r²SCAN predicts that Nb₂W [#139] has a density ρ of 11.89 g/cm³, an average nearest-neighbor distance ⟨dNN⟩ of 2.791 Å, an a of 3.245 Å, a c lattice constant of 9.809 Å and an average Nb-site bond length (14 nearest neighbors) of 3.008 Å. r²SCAN gives PdAgN₂ [#194] a density ρ of 8.002 g/cm³, an average nearest-neighbor distance ⟨dNN⟩ of 2.051 Å, an a of 3.058 Å, a c lattice constant of 12.42 Å and an average N-site bond length (4 nearest neighbors) of 2.055 Å. r²SCAN gives Si2C [I-4m2] a density ρ of 2.893 g/cm³, an average nearest-neighbor distance ⟨dNN⟩ of 1.996 Å, an a of 3.301 Å, a c lattice constant of 14.36 Å and a mean first-shell distance ⟨R⟩ for the Si site of 2.047 Å. r²SCAN gives In₃B₄P₆As [#160] a density ρ of 4.398 g/cm³, an average nearest-neighbor distance ⟨dNN⟩ of 2.119 Å, an a of 3.617 Å, a c lattice constant of 64.84 Å and an average B-site bond length (4 nearest neighbors) of 2.122 Å. r²SCAN gives HfZr₂Rh₆Ga₃ [#71] a density ρ of 10.64 g/cm³, an average nearest-neighbor distance ⟨dNN⟩ of 2.722 Å, an a of 4.217 Å, a length of lattice vector b of 6.947 Å, a c lattice constant of 12.65 Å and an average distance between Hf and its 12 nearest neighbours of 2.806 Å. r²SCAN gives TaRu₂In [#225] a density ρ of 13.04 g/cm³, an average nearest-neighbor distance ⟨dNN⟩ of 2.741 Å, an a of 6.329 Å and an average In-site bond length (8 nearest neighbors) of 2.741 Å. PBEsol gives EuMn₂P₂ [#164] a density ρ of 6.588 g/cm³, an average nearest-neighbor distance ⟨dNN⟩ of 2.367 Å, an a of 3.744 Å, a c lattice constant of 6.723 Å and an average Eu-site bond length (6 nearest neighbors) of 2.876 Å. r²SCAN gives In₆BiPt₃ [#8] a density ρ of 10.20 g/cm³, an average nearest-neighbor distance ⟨dNN⟩ of 2.719 Å, an average distance between Bi and its 7 nearest neighbours of 3.219 Å and an average distance between Pt and its 7 nearest neighbours of 2.790 Å.